Simulation summary

At the r²SCAN+rVV10 level, Sc3HfSe5 [Cm] shows a solar absorptivity of a planar surface of 54 %, a Q_LSP (−ε′/ε″) at 633 nm of 0.00, a reflectance (633 nm) of 14 %, a luminous transmittance in daylight (200 nm film) of 4 % and a polarization contrast in reflectance at 633 nm of 5 points. At the r2SCAN meta-GGA level, Nb₂In₇C [R3̄m] shows a solar absorptivity of a planar surface of 21 %, a Q_LSP (−ε′/ε″) at 633 nm of 1.22, a reflectance (633 nm) of 80 %, a luminous transmittance in daylight (10 nm film) of 17 %, a polarization contrast in reflectance at 633 nm of 4 points and an avg. imaginary dielectric constant from band-to-band transitions (800–2500 nm) of 82.7. At the r2SCAN meta-GGA level, LiCa₂Pt [Fm3̄m] shows a solar absorptivity of a planar surface of 40 %, a Q_LSP (−ε′/ε″) at 633 nm of 0.86, a reflectance (633 nm) of 66 %, a luminous transmittance in daylight (10 nm film) of 52 %, a polarization contrast in reflectance at 633 nm of 0 points and an intermediate principal plasma energy normalized to the largest of 1. At the r²SCAN+rVV10 level, YNiSb₂ [P4/nmm] shows a solar absorptivity of a planar surface of 39 %, a Q_LSP (−ε′/ε″) at 633 nm of 0.17 and a reflectance (633 nm) of 48 %. According to r2SCAN meta-GGA, BaAl₆Ge₂ [P4/mmm] has a solar absorptivity of a planar surface of 34 %, a Q_LSP (−ε′/ε″) at 532 nm of 0.04, a reflectance (532 nm) of 59 %, a luminous transmittance in daylight (10 nm film) of 13 % and a polarization contrast in reflectance at 532 nm of 14 points. At the r2SCAN meta-GGA level, Pd₂Pb₃ [P6₃/mmc] shows a solar absorptivity of a planar surface of 25 %, a Q_LSP (−ε′/ε″) at 633 nm of 1.24, a reflectance (633 nm) of 77 %, a luminous transmittance in daylight (10 nm film) of 26 %, a polarization contrast in reflectance at 633 nm of 13 points and an intermediate principal plasma energy normalized to the largest of 1. According to r2SCAN meta-GGA, SrTiTa₂S₆ [P3̄1m] has a solar absorptivity of a planar surface of 60 %, a Q_LSP (−ε′/ε″) at 633 nm of 0.00, a reflectance (633 nm) of 38 %, a luminous transmittance in daylight (10 nm film) of 73 %, a polarization contrast in reflectance at 633 nm of 28 points and an avg. imaginary dielectric constant from band-to-band transitions (800–2500 nm) of 7.7. At the r2SCAN meta-GGA level, ThTe [Fm-3m] shows a solar absorptivity of a planar surface of 38 %, a Q_LSP (−ε′/ε″) at 633 nm of 0.86, a reflectance (633 nm) of 56 % and a luminous transmittance in daylight (10 nm film) of 56 %. According to r2SCAN meta-GGA, Nb₃CP [Cmcm] has a solar absorptivity of a planar surface of 39 %, a Q_LSP (−ε′/ε″) at 532 nm of 0.00, a reflectance (532 nm) of 53 %, a luminous transmittance in daylight (10 nm film) of 22 %, a polarization contrast in reflectance at 532 nm of 5 points and an intermediate principal plasma energy normalized to the largest of 0.73. According to r2SCAN meta-GGA, beta-MgAgSb has a solar absorptivity of a planar surface of 55 %, a Q_LSP (−ε′/ε″) at 633 nm of 0.00, a reflectance (633 nm) of 49 %, a luminous transmittance in daylight (10 nm film) of 21 %, a polarization contrast in reflectance at 633 nm of 16 points and an avg. imaginary dielectric constant from band-to-band transitions (800–2500 nm) of 4.5. At the r2SCAN meta-GGA level, SrIn₄ [I4/mmm] shows a solar absorptivity of a planar surface of 36 %, a Q_LSP (−ε′/ε″) at 300 nm of 1.38, a reflectance (300 nm) of 70 %, a luminous transmittance in daylight (10 nm film) of 14 %, a polarization contrast in reflectance at 300 nm of 2 points and an intermediate principal plasma energy normalized to the largest of 1. At the r²SCAN+rVV10 level, LiBaBi₂Br [P4/nmm] shows a solar absorptivity of a planar surface of 36 %, a Q_LSP (−ε′/ε″) at 633 nm of 1.22, a reflectance (633 nm) of 63 %, a luminous transmittance in daylight (10 nm film) of 71 % and a polarization contrast in reflectance at 633 nm of 57 points.